DFT results

ordered Ba0.5Ca0.5Sb2 (space group Pm, monoclinic), Ge substituting for Sb (site 4 of 4), 1 out of 16
functional: GGA-PBE
energy of substitution: 0.19 eV

STO (space group R3m, rhombohedral), Bi substituting for Ti, 1 out of 7
functional: r2SCAN+rVV10
energy of substitution: 9.23 eV